First-principles data

Compound; Symmetry; Case; Theory; Surface energy [J/m²]
MoP2; Cmc21; (010) surface, 22.5 Å film; GGA-PBE; 1.29